First-principles data

At the r²SCAN+SOC level, a neutral Zn_Ag center in ZnAgAu2Sc2Mg2 in P-4m2, no. 115 (32-atom supercell) shows an average DOS within approximately ±0.4 eV of the Fermi level of 0.476 states/eV per atom.
At the PBEsol level, ZnCoZr2 in P4/mmm, no. 123 shows an average DOS within approximately ±0.4 eV of the Fermi level of 0.766 states/eV per atom and a maximum atom-resolved spin moment of 0.903 Bohr magnetons.
According to PBEsol, an Al_Ge center (site 1 of 2) in Y8Ge5Sn in I-4, no. 82 (doped with 5% aluminum) has an average DOS within approximately ±0.4 eV of the Fermi level of 0.414 states/eV per atom.
According to HSE06, a neutral In_S center (site 4 of 4) in InNb6S8 in P3, no. 143 (30-atom supercell) has an average DOS within approximately ±0.4 eV of the Fermi level of 0.228 states/eV per atom.
At the HSE06 level, an O_C center in GaTa2C MAX phase (1/8 substitution) shows an average DOS within approximately ±0.4 eV of the Fermi level of 0.306 states/eV per atom.
At the LDA level, an O_B center in CuAl2-type Fe2B (doped with 25% oxygen) shows an average DOS within approximately ±0.4 eV of the Fermi level of 0.754 states/eV per atom, a spin polarization P close to the Fermi level of -39.41 %, a total spin magnetic moment of the cell of 18.69 Bohr magnetons and a maximum atom-resolved spin moment of 2.384 Bohr magnetons.
According to r²SCAN+SOC, Hf4Zr2C3N3 in Pmm2 has an average DOS within approximately ±0.4 eV of the Fermi level of 0.237 states/eV per atom.
At the r2SCAN level, a Pb_In center in D019 InTi3 in P6_3/mmc, no. 194 (1/6 substitution) shows an average DOS within approximately ±0.4 eV of the Fermi level of 1.081 states/eV per atom.